compound & case & method & remark & result \\
\hline
α-cristobalite SiO2(101) with 4.9 single silanols per nm² & band of the antisymmetric deformation of CH3 bonded to Si (6 modes per cell) at the reacting site before the step O-SiMe3* + AlMe2(OiPr) → O-AlMe(OiPr)* + SiMe4 (earlier: SiMe3(NMe2) binds at O-H and loses NMe2 as HNMe2), 1.6 nm² cell & rev-vdW-DF2 & not checked against measurements & infrared intensity per cell for polarization perpendicular to the surface 9.0 km/mol \\
β-Si$_3$N$_4$(0001) with NH$_2$ and NH coverages of 6.0 and 6.0 nm⁻² & band of the rock of NH2 bonded to Si (5 modes per cell) at the reacting site before the step N-H* + Hf(NEtMe)4 → N-Hf(NEtMe)3* + HNEtMe, 1.5 nm² per periodic cell & DFT-PBEsol & not checked against measurements; rough, from few k-points & IR intensity per cell summed over both in-plane directions 720 km/mol \\
Si(110) surface with all other sites capped by H & band of the umbrella of GeH3 bonded to Ge (mixed with the umbrella of GeH3 bonded to Si; one mode per cell) at the reacting site after the step Ge2H6(g) → GeH3* + GeH3* (at two bonded surface atoms (bare Si and bare Ge)), 1.3 nm² per periodic cell & DFT-PBEsol & not checked against measurements; the product may have lower forms & infrared intensity per cell for polarization perpendicular to the surface 5.2 km/mol \\